Computed values

According to transition-state theory on rev-vdW-DF2//r2SCAN+rVV10, tricarbonyl(trimethylenemethane)ruthenium adsorbed on a full inhibitor layer of octylphosphonic acid (bound by OctPO3H2 → PC8H18O3* + ½ H2; 5.0 per nm²), less one molecule per cell, on clean TiN(100) surface (1.78 nm² cell, gas at 10 Pa) (remark: not checked against measurements; its electronic state is in doubt; with estimated vibrations) has a common logarithm of the fraction of sites occupied by the intact molecule at equilibrium at 250 °C, disregarding reactions of -10.2.

According to optB88-vdW//r2SCAN+rVV10, the reaction HfCp(NMe2)3 → Hf(C5H5)(NMe2)2* + NMe2* (HfCp(NMe2)3 = (cyclopentadienyl)tris(dimethylamido)hafnium) on bare Cu(100) surface (1.01 nm² cell) (remark: r2SCAN+rVV10 missed its lab check on barriers; crowded by its periodic images) has a saddle-point energy relative to the isolated reactants of -0.63 eV.

At the transition-state theory on ωB97M-V//r2SCAN+rVV10 level, MoF6 adsorbed on hydroxylated rutile SnO$_2$(110) carrying 4.7 terminal OH per nm² and 4.7 bridging OH per nm² (1.29 nm² cell, gas at 10 Pa) (remark: not checked against measurements; includes a surface proton's move; sensitive to the slab's thickness) shows a common logarithm of the fraction of sites occupied by the intact molecule at equilibrium at 250 °C, disregarding reactions of -1.4.

According to transition-state theory on ωB97M-V//r2SCAN+rVV10, the reaction O-H* + Ru(PhEt)(Et-chd) → O-Ru(Et-chd)(PhEt·H)* (Ru(PhEt)(Et-chd) = (1-ethyl-1,4-cyclohexadiene)(ethylbenzene)ruthenium) on amorphous Si$_2$N$_2$O slab bearing NH$_2$ (1.7 nm⁻²), OH (3.4 nm⁻²) and NH (3.4 nm⁻²) (1.18 nm² cell, gas at 10 Pa) (remark: r2SCAN+rVV10 missed its lab check on sticking probabilities; a higher saddle may lie on the way; a lower path may exist; an unconfirmed saddle; crowded by its periodic images; from a constrained structure, not a true saddle; its edge-sharing tetrahedra may be unusually reactive; one patch of a glass that a learned potential made; the slab has a lower form; with estimated vibrations) has a log10 of the surface reaction rate constant relative to the adsorbed state, k in s⁻¹, T = 250 °C of -6.7.

According to transition-state theory on optB88-vdW//r2SCAN+rVV10, the reaction Mo(C6H6)(C6H6·H)* + H2 → MoH(C6H6)* + C6H6·H2 on methylated amorphous SiO2 (a model of SiOCH), with 2.8 Si-CH3 and 1.4 OH per nm², carrying the product of O-H* + Mo(C6H6)2 → O-Mo(C6H6)(C6H6·H)* (1.45 nm² cell, gas at 10 Pa) (remark: not checked against measurements; a lower path may exist; one patch of a glass that a learned potential made; the slab may have a lower form; with estimated vibrations) has a log10 of the surface reaction rate constant relative to the adsorbed state, k in s⁻¹, T = 250 °C of 1.1.

At the transition-state theory on rev-vdW-DF2//r2SCAN+rVV10 level, tetrakis(dimethylamido)hafnium adsorbed on a full inhibitor layer of butanethiol (bound by BuSH → C4H9S* + H*; 0.8 per nm²) on bare amorphous HfO2 (1.19 nm² cell, gas at 10 Pa) (remark: not checked against measurements; one patch of a glass that a learned potential made; with estimated vibrations) shows a common logarithm of the fraction of sites occupied by the intact molecule at equilibrium at 250 °C, disregarding reactions of 0.0.

According to transition-state theory on rev-vdW-DF2//r2SCAN+rVV10, the reaction O-H* + MoF6 → O-MoF5* + HF at a full inhibitor layer of butylphosphonic acid (bound by BuPO3H2 + OH* → PC4H10O3* + H2O; 5.4 per nm²) on amorphous Al2O3 with 7.2 OH per nm² (1.11 nm² cell, gas at 10 Pa) (remark: not checked against measurements; from a constrained structure, not a true saddle; one patch of a glass that a learned potential made; the final products' energy is unknown; the reference layer relaxed to a lower form; the slab has a lower form; with estimated vibrations) has a log₁₀ of the net reaction rate per surface site (s⁻¹) at 250 °C, side reactions ignored of -50.6, a log₁₀ of the net reaction rate per surface site (s⁻¹) at 400 °C, side reactions ignored of -39.5 and a log₁₀ of the net reaction rate per surface site (s⁻¹) at 550 °C, side reactions ignored of -32.4.

At the transition-state theory on r2SCAN+rVV10 level, the reaction MoH(C5H5)2* + H2 → MoH2(C5H5)* + CpH on Cu2O(100) with 5.6 bridging OH per nm² (a model of copper's native oxide), carrying the product of MoCp2H2 → MoH(C5H5)2* + H* (1.43 nm² cell, gas at 10 Pa) (remark: not checked against measurements) shows an activation energy for reaction out of the adsorbed state from the Arrhenius equation at 250 °C of 1.99 eV, a log₁₀ of the Arrhenius prefactor for the surface reaction starting from the adsorbed state, in s⁻¹, at 250 °C of 10.2, a log10 of the surface reaction rate constant relative to the adsorbed state, k in s⁻¹, T = 250 °C of -9.0, a log10 k$_r$ (reverse reaction, k$_r$ in s⁻¹) at 250 °C of 1.0, an Arrhenius activation energy of the gaseous product's desorption step, 250 °C of 1.03 eV and a log₁₀ of the Arrhenius prefactor for desorption of the gaseous reaction product, in s⁻¹, at 250 °C of 18.2.

According to rev-vdW-DF2//r2SCAN+rVV10, the reaction NiCp2 → Ni(C5H5)* + C5H5* (NiCp2 = bis(cyclopentadienyl)nickel) at a full inhibitor layer of aniline (bound by aniline → C6H6N* + ½ H2; 1.9 per nm²), less one molecule per cell, on bare Ru(0001) surface (1.57 nm² cell) (remark: not checked against measurements; a higher saddle may lie on the way; from a constrained structure, not a true saddle) has a saddle-point energy relative to the isolated reactants of -3.08 eV, an energy barrier with respect to the adsorbed state of 0.14 eV and an inhibitor-induced shift in transition-state energy (inhibited minus uninhibited surface, each at its best site) of 0.46 eV.

According to rev-vdW-DF2//r2SCAN+rVV10, the reaction C6H11* + H2 → C6H12 + H* at a full inhibitor layer of 3-hexyne (bound by hexyne + H* → C6H11*; 2.7 per nm²) on OH-terminated a-WO$_3$ (4.1 OH/nm²) as a model for tungsten native oxide (1.46 nm² cell) (remark: r2SCAN+rVV10 missed its lab check on layers' densities and losses; an approximate top, which may be no true saddle; one patch of a glass that a learned potential made) has an energy barrier with respect to the adsorbed state of 2.69 eV and a saddle-point energy relative to the isolated reactants of 2.66 eV.

At the optB88-vdW//r2SCAN+rVV10 level, the reaction [C6H6N]* + MoO2Cl2 → Cl* + [C6H6N]MoO2Cl at a full inhibitor layer of aniline (bound by aniline + OH* → C6H6N* + H2O; 3.6 per nm²), less one molecule per cell, on wurtzite CoO(0001) with 5.7 bridging OH per nm² (a model of cobalt's native oxide) (1.40 nm² cell) (remark: not checked against measurements; an unconfirmed saddle; this method nearly closes the oxide's gap) shows a saddle-point energy relative to the isolated reactants of -1.69 eV and an energy barrier with respect to the adsorbed state of 0.50 eV.

According to r2SCAN+rVV10, the reaction Ru(EtCp)* + H2 → RuH(EtCp)* + H* (with that H on an atom that held the fragment) on hydroxylated monoclinic ZrO2(-111), with 4.5 bridging OH per nm², carrying the product of O-H* + Ru(EtCp)(dmpd) → O-Ru(EtCp)* + Hdmpd (1.33 nm² cell) (remark: not checked against measurements; the reference surface relaxed to a lower form; the surface rearranged as it relaxed) has an E(adsorbed products) − E(separated reactants) of -0.77 eV.

According to transition-state theory on ωB97M-V//r2SCAN+rVV10, the reaction Ru(tmm)(CO)3 → RuC7H6O3* (in which the surface's O-H bond parts; Ru(tmm)(CO)3 = tricarbonyl(trimethylenemethane)ruthenium) at a full inhibitor layer of butanethiol (bound by BuSH + OH* → C4H9S* + H2O; 5.8 per nm²), less one molecule per cell, on hydroxylated hexagonal La2O3(0001), with 10.0 OH per nm² (1.20 nm² cell, gas at 10 Pa) (remark: not checked against measurements; a higher saddle may lie on the way; an unconfirmed saddle; other bonds change too; the product can fall back, so it assumes a further step that takes 1 s; the slab has a lower form; the surface has many forms, and lower ones may exist; with estimated vibrations) has a log₁₀ of the net reaction rate per surface site (s⁻¹) at 150 °C, side reactions ignored of -33.9, a log₁₀ of the net reaction rate per surface site (s⁻¹) at 250 °C, side reactions ignored of -30.4 and a log₁₀ of the net reaction rate per surface site (s⁻¹) at 350 °C, side reactions ignored of -27.9.

According to transition-state theory on optB88-vdW//r2SCAN+rVV10, MoO2Cl2 adsorbed on a full inhibitor layer of bis(dimethylamino)dimethylsilane (bound by SiMe2(NMe2)2 → SiC4H12N* + C2H6N*; 1.3 per nm²) on pristine C54-TiSi$_2$(001) (1.57 nm² cell) (remark: not checked against measurements; the slab has a lower form; with estimated vibrations) has an E$_a$(molecular desorption, 400 °C) in the Arrhenius rate law of 4.50 eV, a log10[k$_{des}$,mol (s⁻¹)] at 250 °C of -25.5, a log10[k$_{des}$,mol (s⁻¹)] at 400 °C of -15.8 and a log10[k$_{des}$,mol (s⁻¹)] at 550 °C of -9.7.

At the transition-state theory on optB88-vdW//r2SCAN+rVV10 level, tricarbonyl(trimethylenemethane)ruthenium adsorbed on a full inhibitor layer of (dimethylamino)trimethylsilane (bound by SiMe3(NMe2) → SiC4H12N* + CH3*; 1.1 per nm²) on uncovered WC(0001) terminated by W (0.88 nm² cell, gas at 10 Pa) (remark: not checked against measurements; with estimated vibrations) shows a common logarithm of the fraction of sites occupied by the intact molecule at equilibrium at 250 °C, disregarding reactions of 0.0.

At the optB88-vdW//r2SCAN+rVV10 level, the reaction HfCl4 → HfCl3* + Cl* at a full inhibitor layer of phenol (bound by phenol → C6H5O* + ½ H2; 2.7 per nm²), less one molecule per cell, on bare W(110) (1.48 nm² cell) (remark: not checked against measurements) shows a saddle-point energy relative to the isolated reactants of -1.51 eV, an energy barrier with respect to the adsorbed state of 0.76 eV, an inhibitor-induced shift in transition-state energy (inhibited minus uninhibited surface, each at its best site) of 0.93 eV and an E(adsorbed products) − E(separated reactants) of -1.70 eV.

At the r2SCAN+rVV10 level, the reaction MoO2Cl2 → MoO2Cl* + Cl* at a full inhibitor layer of CF3C2H4SH (bound by CF3C2H4SH → C3H4SF3* + ½ H2; 5.9 per nm²), less one molecule per cell, on bare Mo(110) surface (1.54 nm² cell) (remark: not checked against measurements; the reference layer relaxed to a lower form) shows an E(adsorbed products) − E(separated reactants) of -2.77 eV.

According to transition-state theory on rev-vdW-DF2//r2SCAN+rVV10, MoO2Cl2 adsorbed on a full inhibitor layer of pyridine (bound by pyridine → C5H4N* + H*; 2.0 per nm²) on amorphous MoO$_3$, OH coverage 4.1 nm⁻² (native MoOx model) (1.46 nm² cell, gas at 10 Pa) (remark: not checked against measurements; a structure isn't fully relaxed; its electronic state is in doubt; one patch of a glass that a learned potential made; with estimated vibrations) has a common logarithm of the fraction of sites occupied by the intact molecule at equilibrium at 400 °C, disregarding reactions of -1.7.

At the transition-state theory on r2SCAN+rVV10 level, the reaction Hf(NMe2)4 → Hf(NMe2)3* + NMe2* (Hf(NMe2)4 = tetrakis(dimethylamido)hafnium) at a full inhibitor layer of butanal (bound by butanal → C4H7O* + ½ H2; 6.1 per nm²), less one molecule per cell, on bare Co(0001) (1.47 nm² cell, gas at 10 Pa) (remark: not checked against measurements; a structure isn't fully relaxed; from a constrained structure, not a true saddle; the final products' energy is unknown; the reference layer relaxed to a lower form; with estimated vibrations) shows a log₁₀ of the net reaction rate per surface site (s⁻¹) at 150 °C, side reactions ignored of -49.0, a log₁₀ of the net reaction rate per surface site (s⁻¹) at 250 °C, side reactions ignored of -40.7 and a log₁₀ of the net reaction rate per surface site (s⁻¹) at 350 °C, side reactions ignored of -35.0.

According to transition-state theory on r2SCAN+rVV10, the reaction Mo(CO)6 → MoC6O6* (in which the surface's O-H bond parts) on hydroxylated wurtzite ZnO(0001), with 5.6 bridging OH per nm² (1.08 nm² cell, gas at 10 Pa) (remark: this method missed its lab check on sticking probabilities; the polar slab has an unscreened field; the product can fall back, so it assumes a further step that takes 1 s) has a log₁₀ of the net reaction rate per surface site (s⁻¹) at 150 °C, side reactions ignored of 1.2, a log₁₀ of the net reaction rate per surface site (s⁻¹) at 250 °C, side reactions ignored of -1.8, a log₁₀ of the net reaction rate per surface site (s⁻¹) at 350 °C, side reactions ignored of -4.0 and a log₁₀ of the net reaction rate per surface site (s⁻¹) at 450 °C, side reactions ignored of -5.5.

At the optB88-vdW//r2SCAN+rVV10 level, the reaction Si-H* + MoCl5 → Si-Cl* + MoHCl4 at a full inhibitor layer of butanethiol (bound by BuSH + NH2* → C4H9S* + NH3; 3.4 per nm²), less one molecule per cell, on (NH$_2$ + H)/Si(100)-(2×1) (1 NH$_2$ and 1 H per dimer, all NH$_2$ on the same side of the row) (1.18 nm² cell) (remark: not checked against measurements) shows an E(adsorbed products) − E(separated reactants) of -1.05 eV and a net reaction energy with reactants and products at infinite separation of -0.13 eV.

According to optB88-vdW//r2SCAN+rVV10, the reaction Ge-H* + RuO4 → Ge-(RuO4·H)* on Ge(100)-(2×1), with one H on each dimer atom (1.28 nm² cell) (remark: r2SCAN+rVV10 missed its lab check on barriers; a lower path may exist; the path was followed in a higher electronic state) has a saddle-point energy relative to the isolated reactants of -0.50 eV.

At the r2SCAN+rVV10 level, the reaction Ru(tmm)(CO)3 → C7H5O3Ru* + H* (by C-H scission; Ru(tmm)(CO)3 = tricarbonyl(trimethylenemethane)ruthenium) at a full inhibitor layer of butylphosphonic acid (bound by BuPO3H2 → PC4H10O3* + ½ H2; 4.8 per nm²), less one molecule per cell, on bare Pt(111) surface (1.67 nm² cell) (remark: an unconfirmed saddle; the reference layer relaxed to a lower form) shows a q$_B$(reacting C, TS) from Bader charge analysis of -0.23 e and a q$_B$(reacting H, TS) from Bader charge analysis of 0.05 e.

At the r2SCAN+rVV10 level, tricarbonyl(trimethylenemethane)ruthenium adsorbed on a full inhibitor layer of (dimethylamino)trimethylsilane (bound by SiMe3(NMe2) + H* → SiC3H9* + C2H7N; 3.3 per nm²) on Si0.5Ge0.5(100), with OH on each dimer's Si and H on its Ge, on alternate sides of the row (1.22 nm² cell) (remark: one random arrangement of the alloy) shows a d$_{min}$(H_molecule–H_inhibitor) of 2.33 Å and a height of the precursor Ru atom above the topmost heavy atom of the undisturbed layer of 3.1 Å.

According to rev-vdW-DF2//r2SCAN+rVV10, the reaction O-H* + Ru(C6H6)(chd) → O-Ru(C6H6)(chd·H)* (Ru(C6H6)(chd) = (benzene)(1,3-cyclohexadiene)ruthenium) on β-Si$_3$N$_4$(0001) with 6.0 OH/nm² and 6.0 NH/nm² (1.50 nm² cell) (remark: r2SCAN+rVV10 missed its lab check on barriers; a lower path may exist; the saddle may be that of another motion; the slab has a lower form) has an energy barrier with respect to the adsorbed state of 0.78 eV and a saddle-point energy relative to the isolated reactants of 0.16 eV.

At the r2SCAN+rVV10 level, Mo(CO)6 adsorbed on bare W$_2$N(001) isostructural with tetragonal β-Mo$_2$N (1.46 nm² cell) (remark: not checked against measurements; a lower, reacted state exists; its electronic state is in doubt; the slab has a lower form) shows an adsorption energy for molecular (undissociated) adsorption, negative if favorable of -4.68 eV.